Calculated properties

Calculations on SiH₃⁻ formation from gaseous AlH(SiH₃) by electron-induced ion-pair dissociation, leaving AlH⁺ with PBE0-D3(BJ)//ωB97X-D3(BJ) (remark: not checked against measurements) yield a thermochemical threshold energy at 0 K of 8.49 eV.

With ωB97M-V//ωB97X-D3(BJ), we obtain for the gas-phase ion-pair formation e⁻ + ZrCl(OMe)2 → Zr(OMe)2⁺ + Cl⁻ + e⁻ (remark: not checked against measurements) a thermochemical threshold energy at 0 K of 7.63 eV.

With ωB97M-V//ωB97X-D3(BJ), we obtain for the gas-phase ion-pair formation e⁻ + Zn(NEtMe)2 → Zn(NEtMe)⁻ + NEtMe⁺ (rearranged) + e⁻ (remark: not checked against measurements) a thermochemical threshold energy at 0 K of 6.86 eV.

Calculations on electron-induced dipolar dissociation (DD) of an isolated As(SiH₃) molecule into [SiH₃]⁺ and As⁻ with ωB97M-V//ωB97X-D3(BJ) (remark: not checked against measurements) yield a thermochemical threshold energy at 0 K of 9.66 eV.

Calculations on dissociative ionization of gas-phase SiF₂ClI by electron impact to give SiF₂Cl⁺ + I + 2e⁻ with ωB97M-V//ωB97X-D3(BJ) (remark: not checked against measurements) yield a thermochemical threshold energy at 0 K of 11.73 eV.

With B2GP-PLYP-D3(BJ)//ωB97X-D3(BJ), we obtain for the gas-phase dissociative ionization e⁻ + TiCl3(OPh) → TiCl3⁺ + OPh + 2 e⁻ (remark: not checked against measurements; spin-contaminated) a thermochemical threshold energy at 0 K of 12.46 eV.

With r2SCAN-D4//ωB97X-D3(BJ), we obtain for the gas-phase dissociative electron attachment e⁻ + Pd(PF3)3 → Pd(PF3)2 + PF3⁻ (remark: not checked against measurements) a thermochemical threshold energy at 0 K of 1.31 eV.

With r2SCAN-D4//ωB97X-D3(BJ), we obtain for the gas-phase dissociative electron attachment e⁻ + ZnMe(NCO) → ZnMe + NCO⁻ (remark: not checked against measurements) a thermochemical threshold energy at 0 K of 1.11 eV.

Calculations on the gas-phase dissociative electron attachment e⁻ + Mo(vinyl)F5 → Mo(vinyl)F4 + F⁻ with ωB97M-V//ωB97X-D3(BJ) (remark: not checked against measurements) yield a thermochemical threshold energy at 0 K of -0.35 eV.

With PBE0-D3(BJ)//ωB97X-D3(BJ), we obtain for neutral loss of NH₂ on electron ionization of gaseous Zr(NH₂)₄ (products: Zr(NH₂)₃⁺ + NH₂ + 2 e⁻) (remark: not checked against measurements) a thermochemical threshold energy at 0 K of 9.82 eV.

With ωB97M-V//ωB97X-D3(BJ), we obtain for the gas-phase dissociative ionization e⁻ + AsH2Me → AsHMe⁺ + H + 2 e⁻ (remark: not checked against measurements) a thermochemical threshold energy at 0 K of 11.49 eV.

Calculations on the gas-phase dissociative electron attachment e⁻ + InMe(OH2) → In(OH2) + CH3⁻ with r2SCAN-D4//ωB97X-D3(BJ) (remark: not checked against measurements) yield a thermochemical threshold energy at 0 K of 2.25 eV.